Crystal, Space group, Functional, Remark, ΔE_mix vs. Cm InGa3N4 and Cm AlGa3N4 [meV per atom]
triclinic AlInGa6N8, P1, WC, doubtful: it includes the strain energy of another functional's geometry, -0.232